compound	system	theory	result
CaH2O2	sheet, +3% biaxial strain in its plane	PBE	geometric thickness (center to center of the outermost atoms) 4.143 Å; shortest center-to-vertex distance in the O coordination polyhedron 0.970 Å; first-shell O bond distance (max.) 0.970 Å
calcium hydride iodide	two-dimensional crystal, constrained to the CaHBr lattice	PBEsol	geometric thickness (center to center of the outermost atoms) 5.833 Å; mean distance d_avg of the 8 nearest atoms from the I site 3.305 Å
yttrium monohydride	two-dimensional crystal	PBEsol	geometric thickness (center to center of the outermost atoms) 5.036 Å; cell length a 3.466 Å; mean distance d_avg of the 3 nearest atoms from the H site 2.267 Å
Al₂SeS	two-dimensional crystal	PBEsol	geometric thickness (center to center of the outermost atoms) 4.820 Å; cell length a 3.642 Å; mean distance d_avg of the 4 nearest atoms from the Al site 2.432 Å
gallium monosulfide	two-dimensional crystal	PBEsol	geometric thickness (center to center of the outermost atoms) 4.654 Å; cell length a 3.585 Å
H₂FeO₂	two-dimensional crystal, both in-plane lattice constants changed by -1%	r2SCAN	geometric thickness (center to center of the outermost atoms) 4.004 Å; shortest center-to-vertex distance in the Fe coordination polyhedron 2.119 Å; first-shell Fe bond distance (max.) 2.119 Å